Calculations on an In atom (bonded to 6 O at 2.07 to 2.48 Å) in amorphous In-Ga oxide (In:Ga = 1:1) (defect-free, quenched sample 5) with r2SCAN with semicore states (remark: such values missed their lab check, which had only other elements; a learned potential made the glass) yield a quadrupole coupling C_Q of ¹¹⁵In of 166 MHz. With r2SCAN-D4//ωB97X-D3(BJ), we obtain for gaseous MnEt(CO)4 (name: tetracarbonyl(ethyl)manganese) (remark: not checked against measurements) an adiabatic electron affinity (the anion is rearranged) of 1.73 eV and an anion vertical detachment energy (the anion is rearranged) of 2.62 eV. Calculations on an In atom (bonded to 5 O at 2.06 to 2.41 Å) in amorphous In-Ga-Zn-O (In:Ga:Zn = 4:1:1) (defect-free, quenched sample 5) with r2SCAN with semicore states (remark: such values missed their lab check, which had only other elements; a learned potential made the glass; the sign means little, as η is near 1) yield a quadrupole coupling C_Q of ¹¹⁵In of 220 MHz. With ωB97M-V/SMD//B3LYP-D4 with no outer waters, we obtain for aqueous [Sn(NH2OH)(OH)(H2O)2]⁺ (distorted seesaw, singlet, ligand bound by 1 O on N, protonated at amine N; ligand, in any protonation state: hydroxylamine) a Wiberg bond order from Sn to the ligand's O on N of 0.47, a Wiberg bond order from Sn to hydroxide of 0.60, a lowest Wiberg bond order from Sn to water of 0.21 and a highest Wiberg bond order from Sn to water of 0.22. Calculations on an O atom (neighbours Ga at 1.82 Å (which has 4 O), Ga at 1.89 Å (5 O), Ga at 2.00 Å (5 O)) in amorphous gallium zinc oxide with an atomic Ga:Zn ratio of 2:1 (defect-free, quenched sample 8, 1 eV broadening, energy scale calibrated to ZnO's measured peak) with r2SCAN with a full core hole (remark: such values missed their lab check; a learned potential made the glass) yield an onset of the O K-edge absorption (where the cross-section reaches 0.25 Mb) of 532.27 eV, a centroid of the O K-edge absorption (over 528 to 548 eV) of 539.35 eV, a peak energy of the O K-edge absorption (1st of 3 peaks) of 534.5 eV, a peak energy of the O K-edge absorption (2nd of 3 peaks) of 538.1 eV and a peak energy of the O K-edge absorption (3rd of 3 peaks) of 540.8 eV. Calculations on GaAlAs2 (P-4m2) with Si on 6.25% of the As sites (1.4×10²¹ cm⁻³) (ordered alloy, periodic array of neutral dopants, at the undoped r2SCAN lattice, no spin-orbit coupling) with DFT (r2SCAN) (remark: not checked against measurements) yield a Fermi level below the valence band edge (undoped host with as many holes in rigid bands) of 0.287 eV and a density of states at the Fermi level (undoped host with as many holes in rigid bands) of 7.6e+21 per eV per cm³. Calculations on one N2 molecule in Al3O3N (amorphous) (at one cell's bottleneck, in a ring of 5 Al, 1 N and 4 O atoms, centred 1.27 Å from the nearest atom of the undisturbed glass, closest contact N to Al 2.04 Å) with r2SCAN+rVV10 (remark: a learned potential made the glass; bonds of the glass change; for the intact gas, which may also react with the glass; the gas is partly an ion, which semilocal DFT favours; one of the path's saddles is unconfirmed, so the barrier may be too low; a lower path may be missing) yield a length of the hop over the barrier of 2.0 Å, a largest net move of an atom of the glass in the hop over the barrier of 0.8 Å, a barrier of that single hop from its shallower side (at coarser settings) of 0.01 eV and a barrier of that single hop from its deeper side (at coarser settings) of 1.24 eV. Calculations on an O atom (bonded to 2 In and 1 Zn; to 2 In and 2 Zn without the defect; 3.06 Å from the defect) at an O vacancy holding one H (charge +1; as H on metal; the missing O was bonded to 3 In and 1 Zn; nearest metals In at 1.9 Å, In at 2.3 Å, In at 2.3 Å, Zn at 2.7 Å and In at 3.3 Å) in amorphous indium zinc oxide with an atomic In:Zn ratio of 2:1 with LAK on r2SCAN geometries (remark: such values missed their lab check; a learned potential made the glass) yield a quadrupole coupling C_Q of ¹⁷O of 4.98 MHz. With RPBE//rev-vdW-DF2, we obtain for the reaction Ti(C6H6)2* → Ti(cyclo[CCHCHCHCHCH])(C6H6)* + H* on Si/Ti-terminated C54-TiSi2(131) (axes a < b < c) (remark: the barrier may be too low, as DFT didn't follow the whole path) an activation barrier from the adsorbed reactant of 1.11 eV and an energy of the transition state relative to the gas-phase reactant of 0.91 eV. Calculations on the band of the antisymmetric C-H stretch of CH3 bonded to Si (6 modes per cell) at the reacting site after the step SiMe3(NMe2) → SiMe3* + NMe2* on bare (110) surface of GaAs (1.4 nm² cell) with r2SCAN+rVV10 (remark: the product may have lower forms) yield a harmonic wavenumber of the band's lowest mode of 3070 cm-1, a harmonic wavenumber of the band's highest mode of 3124 cm-1, a harmonic wavenumber (as seen by a field normal to the surface) of 3082 cm-1 and a harmonic wavenumber (as seen by a field parallel to the surface) of 3092 cm-1. With DFT (r2SCAN), we obtain for Sc at the coincidence boundary between Mo (110) and TiN (001) (most stable site, one solute atom per 0.84 nm², matched at 12:10 surface cells, rotated by 26.2°, TiN strained by -1.9% and -4.1%) (remark: an idealized interface, with no sites tried inside the TiN) a shortest Sc-N distance from the solute of 2.22 Å, a shortest Sc-Mo distance from the solute of 2.64 Å, a shortest Sc-Ti distance from the solute of 2.88 Å, a Bader charge of the Sc solute of 1.43 e, a Hirshfeld magnetic moment of the Sc solute of 0.00 μB and a Voronoi volume of the Sc solute of 17.9 Å³. Calculations on the gas-phase reaction between SiH(CH3)3 and atomic F yielding Si(CH3)3 and HF by abstraction with ωB97M-V//ωB97X-D3(BJ) yield a reaction enthalpy at 298 K of -160.8 kJ/mol, a Gibbs energy of reaction at 100 °C and 1 bar of -168.6 kJ/mol, a Gibbs energy of reaction at 200 °C and 1 bar of -170.6 kJ/mol, a Gibbs energy of reaction at 300 °C and 1 bar of -172.5 kJ/mol and a Gibbs energy of reaction at 400 °C and 1 bar of -174.4 kJ/mol.